Calculated properties

We ran r²SCAN+rVV10 on a neutral Pt-site vacancy (next to 2 S and 4 Se) in Pt3TiSSe7 (Pm) (24-atom cell, from the pure elements) (remark: doubtful: it includes the strain energy of another functional's geometry) and found that its defect formation energy is 3.4 eV.
We ran GGA-PBE on neutral P on the Al site in AlGa2P3 (P3m1) (54-atom cell, from the pure elements) and found that its defect formation energy is 3.0 eV.
When a neutral O-site vacancy (site 2 of 2) in HInO2 (Pmn2_1) (32-atom cell, from the pure elements) is calculated with vdW-DF2 (remark: doubtful: it includes the strain energy of another functional's geometry), the defect formation energy is 4.0 eV.
We ran SevenNet-l3i5 (machine-learned potential) on a neutral As-on-Na antisite in NaZnAs (P4/nmm) (24-atom cell, from the pure elements) and found that its defect formation energy is 2.0 eV.
We ran PET-OMat-S (machine-learned potential) on neutral C on the N site (next to 3 Nb and 3 W) in W2NbCN2 (P3m1) (24-atom cell, from the pure elements) and found that its defect formation energy is 0.5 eV.
When a neutral Cu-on-Se antisite in Cu3BiSe2O8Cl (Pmmn) (30-atom cell, from the pure elements) is calculated with SCAN (remark: doubtful: it includes the strain energy of another functional's geometry), the defect formation energy is 3.3 eV.
When a neutral Li-site vacancy in PdPt6Li (P4/mmm) (32-atom cell, from the pure elements) is calculated with GGA-PBE, the defect formation energy is 2.3 eV.
When a neutral Nb self-interstitial in NbP (I4_1md) (36-atom cell, P-rich) is calculated with PET-OMAD-S (machine-learned potential), the defect formation energy is 6.5 eV.
We ran PET-MAD-S 1.6 (machine-learned potential) on neutral As on the Sb site in Al3As2Sb (P3m1) (54-atom cell, from the pure elements) and found that its defect formation energy is -0.8 eV.
When a neutral O-site vacancy in spinel Rh2ZnO4 (56-atom cell, from the pure elements) is calculated with SevenNet-l3i5 (machine-learned potential), the defect formation energy is 3.0 eV.
We ran PET-OMat-S (machine-learned potential) on a neutral Sn-site vacancy (site 2 of 2) in SnC (P6_3mc) (32-atom cell, Sn-rich) and found that its defect formation energy is 5.8 eV.
When a neutral O-site vacancy (next to 1 Ge and 2 Sn) in SnGeO4 (P2_1/c) (24-atom cell, from the pure elements) is calculated with TPSS (remark: doubtful: it includes the strain energy of another functional's geometry), the defect formation energy is 3.7 eV.
We ran rSCAN on a neutral Fe-on-Co antisite (14-fold site) in Fe2Co3 (I4/mmm) (25-atom cell, Fe-rich) (remark: doubtful: it includes the strain energy of another functional's geometry) and found that its defect formation energy is -0.3 eV.
When neutral H in an interstitial position in HfGeSi4N8 (I-4) (28-atom cell, from the pure elements) is calculated with GGA-PBE (remark: doubtful: it includes the strain energy of another functional's geometry), the defect formation energy is 1.4 eV.
When a neutral Al self-interstitial in Al4ZnMnTe8 (P1) (28-atom cell, from the pure elements) is calculated with DFT-LDA (remark: doubtful: it includes the strain energy of another functional's geometry), the defect formation energy is 1.4 eV.
When a neutral Cl interstitial in vacancy-ordered double perovskite Rb2TeCl6 (Fm-3m) (36-atom cell, from the pure elements) is calculated with GGA-PBEsol (remark: doubtful: it includes the strain energy of another functional's geometry), the defect formation energy is 0.9 eV.
We ran r²SCAN on a neutral S-site vacancy (site 1 of 2) in Ga4TeSeS2 (P3m1) (32-atom cell, from the pure elements) (remark: doubtful: it includes the strain energy of another functional's geometry) and found that its defect formation energy is 3.5 eV.
When a neutral Ge-site vacancy in GeSi3 (R-3) (32-atom cell, Ge-rich) is calculated with PET-OMat-S (machine-learned potential), the defect formation energy is 1.8 eV.
We ran r²SCAN+D3(BJ) on a neutral Ga-site vacancy (4-fold site) in inverse spinel Ga2MgO4 (Imma) (28-atom cell, from the pure elements) (remark: doubtful: it includes the strain energy of another functional's geometry) and found that its defect formation energy is 10.5 eV.
We ran GGA-PBEsol on a neutral Te-site vacancy in TlLi3Te3 (Pm-3m) (28-atom cell, from the pure elements) and found that its defect formation energy is -0.2 eV.
We ran r²SCAN on a neutral B interstitial in AlB2-type TaB2 (P6/mmm) (24-atom cell, B-rich) (remark: doubtful) and found that its defect formation energy is 6.4 eV.
When a neutral Te-on-Pt antisite in PtSeTe (P3m1) (27-atom cell, from the pure elements) is calculated with GGA-PBE (remark: doubtful: it includes the strain energy of another functional's geometry), the defect formation energy is 1.9 eV.
We ran GGA-PBEsol on a neutral N interstitial in Sc4InN5 (R-3m) (30-atom cell, from the pure elements) and found that its defect formation energy is 3.1 eV.
We ran GGA-PBE on a neutral Zr self-interstitial in ZrHf3O8 (I-42m) (24-atom cell, from the pure elements) (remark: doubtful: it includes the strain energy of another functional's geometry) and found that its defect formation energy is 4.2 eV.
We ran SevenNet-0 (machine-learned potential) on a neutral Sc vacancy in ScTaO4 (Cmmm) (under -3% of biaxial strain in the (100) plane ({110} on the underlying tetragonal axes), 24-atom cell, from the pure elements) and found that its defect formation energy is 12.2 eV.
When a neutral O-site vacancy (site 2 of 4) in AlInCdO4 (R3m) (28-atom cell, from the pure elements) is calculated with GGA-PBE, the defect formation energy is 4.0 eV.
We ran MACE-MPA-0 (machine-learned potential) on neutral Al on the Sb site in Al4PAs2Sb (R3m) (32-atom cell, from the pure elements) and found that its defect formation energy is 1.5 eV.
When a neutral F-site vacancy in strontiofluorite (SrF2) (24-atom cell, F-rich) is calculated with GGA-PBEsol, the defect formation energy is 6.5 eV.
When neutral Te on the Se site in Hg3Cd3Se2STe3 (Cm) (36-atom cell, from the pure elements) is calculated with PET-OMat-S (machine-learned potential), the defect formation energy is 0.1 eV.
We ran r²SCAN on a neutral Ti vacancy in Zr2TiN3 (I4/mmm) (30-atom cell, from the pure elements) and found that its defect formation energy is 1.8 eV.
When a neutral Ga self-interstitial in AlGaN2 (P3m1) (36-atom cell, from the pure elements) is calculated with GGA-PBEsol, the defect formation energy is 9.0 eV.
We ran PET-OMat-S+D3(BJ) (machine-learned potential) on neutral Li in an interstitial position in Sn2TiSe6 (P-3m1) (36-atom cell, from the pure elements) and found that its defect formation energy is -1.8 eV.